hydroxyl-covered monoclinic HfO$_{2}$(001) with a bridging OH density of 7.6 × 10¹⁴ cm⁻², surface O atom (bonded to 2 Hf, and to Hf of the adsorbate; 0.3 Å below the adsorbate-free surface's top heavy atom) beside intact adsorbed HfCl4, coverage 0.95 per nm²; HSE06 ΔSCF on r2SCAN+rVV10 geometries (remark: its lab check passed, but had no case like this; partly dissociated, with a bond stretched by over 18%); core-level O 1s binding energy (from the vacuum level of the adsorbate-free surface, calibrated to one measured line) 535.32 eV; core-level O 1s binding-energy shift (relative to the substrate's own line) 0.00 eV
a-SiO$_{2}$ terminated by OSi(CH3)3 (2.1 nm⁻²) and OH (2.1 nm⁻²), O atom (in O3; bonded to 2 O) of reacted O3 (turned into CH3O3 (with CH3 from the slab, on Si)), coverage 0.69 per nm²; r2SCAN ΔSCF on r2SCAN+rVV10 geometries (remark: its lab check passed, but had no case like this; one small patch, and a learned potential made the glass; the surface is metastable, as it has a lower form; other products may be lower; less sure, as electrons probably drifted into a level that the hole pulls down); core-level O 1s binding energy (from the vacuum level of the adsorbate-free surface, calibrated to one measured line) 539.62 eV; core-level O 1s binding-energy shift (relative to the substrate's own line) 2.04 eV; final-state (screening) part of the O 1s shift (relative to the substrate's own line) -0.40 eV